- regular C-C bond with added NH near the interface of SiO2 on the polar faces of 4H-SiC (model 4), in the 4H-SiC, 1.1 Å away from interface 1 with SiO2, Si face (0001): TASK (remark: one site in one model; one charge is only metastable; a lower structure may be missing; the defect moves or rebonds away from this site; its depth differs with its charge; the same calculation in HSE06 missed its lab check) thermodynamic transition level ε(+2/+1) relative to the 4H-SiC valence band maximum -0.96 eV